[DFT-r2SCAN] interstitial H near the interface of SiO2 on Si(111), 5.3 Å into the amorphous SiO2 from interface 2, bonded to 1 O at charge +1, bonded to 1 Si at charge -1 (remark: one site in one model; the same calculation in HSE06 missed its lab check): ε(+1/-1) − E_VBM, Si = 0.74 eV